Computed values

Crystal, Case, Method, Remark, ¹⁷⁷Hf A-tensor eigenvalue of smallest magnitude [MHz], ¹⁷⁷Hf A-tensor eigenvalue of intermediate magnitude [MHz], ¹⁷⁷Hf principal hyperfine coupling constant (largest in magnitude) [MHz]
m-hafnium oxide, "complex of Ta incorporated on the Hf sublattice and C incorporated on the O sublattice, charge +2, spin 1/2, on the O site with 3 Hf at a mean 2.08 Å, about C1 symmetry, nucleus: Hf with 6 O at 2.06 to 2.24 Å and 1 C at 2.28 Å, 2.28 Å from the atom with the most spin", DFT-HSE06, hardly checked against measurements for such a metal; the isotropic part lacks core polarization, -11.6, -13.7, -14.9